First-principles data

PET-OMat-S (machine-learned potential) predicts that La5Te [P4/mmm] has an elastic modulus C44 of 22.87 GPa, a polycrystalline Poisson's ratio ν (Hill average) of 0.277, a polycrystalline longitudinal elastic wave velocity vl of 2.825 km/s, a polycrystalline transverse sound velocity of 1.570 km/s and a Debye temperature from elastic wave velocities of 158.1 K.
r2SCAN meta-GGA gives GeO4Zr [I4_1/amd] an elastic modulus C44 of 91.62 GPa, a maximum zone-centre vibrational frequency of the computational cell of 905.5 cm⁻¹, a polycrystalline Poisson's ratio ν (Hill average) of 0.314, a polycrystalline longitudinal elastic wave velocity vl of 7.897 km/s, a polycrystalline transverse sound velocity of 4.115 km/s and a Debye temperature from elastic wave velocities of 602.0 K.
MACE-MPA-0 (machine-learned potential) gives HgMgTe5Zn3 [R3m] an elastic modulus C44 of 14.62 GPa, a polycrystalline Poisson's ratio ν (Hill average) of 0.316, a polycrystalline longitudinal elastic wave velocity vl of 3.404 km/s, a polycrystalline transverse sound velocity of 1.767 km/s and a Debye temperature from elastic wave velocities of 185.1 K.
SevenNet-l3i5 (machine-learned potential) gives AgRhS2 [R-3m] an elastic modulus C44 of 2.66 GPa and a polycrystalline Poisson's ratio ν (Hill average) of 0.432.
PET-OMat-S (machine-learned potential) predicts that PdS2Ti [R-3m] has an elastic modulus C44 of 13.81 GPa, a polycrystalline Poisson's ratio ν (Hill average) of 0.325, a polycrystalline longitudinal elastic wave velocity vl of 4.898 km/s, a polycrystalline transverse sound velocity of 2.493 km/s and a Debye temperature from elastic wave velocities of 315.7 K.
PET-OMAD-S+D3(BJ) (machine-learned potential) gives Mg2GeSiN4 [I-4] an elastic modulus C44 of 146.4 GPa, a polycrystalline Poisson's ratio ν (Hill average) of 0.287, a polycrystalline longitudinal elastic wave velocity vl of 8.495 km/s, a polycrystalline transverse sound velocity of 4.641 km/s and a Debye temperature from elastic wave velocities of 693.5 K.
GGA-PBEsol predicts that In2RhZn [P4/mmm] has an elastic modulus C44 of 46.55 GPa, a ħω_p (directional average) of 5.519 eV, a free-carrier plasma energy in the ab plane of 5.812 eV, a Drude plasma energy ħω_p along the c axis of 4.882 eV, a direction-averaged ρλ of 12.94 10⁻¹⁶ Ω m² and an ab-plane ρ × λ of 11.71 10⁻¹⁶ Ω m².
PET-OMat-S (machine-learned potential) predicts that NiRu3Sc2 [R-3m] has an elastic modulus C44 of 62.48 GPa, a polycrystalline Poisson's ratio ν (Hill average) of 0.354, a polycrystalline longitudinal elastic wave velocity vl of 5.646 km/s, a polycrystalline transverse sound velocity of 2.680 km/s and a Debye temperature from elastic wave velocities of 358.5 K.
GGA-PBEsol predicts that B2 MgY [Pm-3m] has an elastic modulus C44 of 40.06 GPa and a polycrystalline Poisson's ratio ν (Hill average) of 0.292. Experimentally, MgY (Pm-3m) has a C44 of 39 GPa.
MACE-MPA-0 (machine-learned potential) gives Ge3La2Rh4Zn [P-4m2] an elastic modulus C44 of 36.24 GPa, a polycrystalline Poisson's ratio ν (Hill average) of 0.370, a polycrystalline longitudinal elastic wave velocity vl of 4.193 km/s, a polycrystalline transverse sound velocity of 1.905 km/s and a Debye temperature from elastic wave velocities of 239.9 K.
PET-OMAD-S (machine-learned potential) gives SnTeZr [P4/nmm] an elastic modulus C44 of 49.21 GPa, a polycrystalline Poisson's ratio ν (Hill average) of 0.258, a polycrystalline longitudinal elastic wave velocity vl of 4.433 km/s, a polycrystalline transverse sound velocity of 2.531 km/s and a Debye temperature from elastic wave velocities of 291.8 K.
PET-OMAD-S+D3(BJ) (machine-learned potential) gives AsCdGaS [R3m] an elastic modulus C44 of 22.07 GPa, a polycrystalline Poisson's ratio ν (Hill average) of 0.329, a polycrystalline longitudinal elastic wave velocity vl of 4.404 km/s, a polycrystalline transverse sound velocity of 2.221 km/s and a Debye temperature from elastic wave velocities of 261.1 K.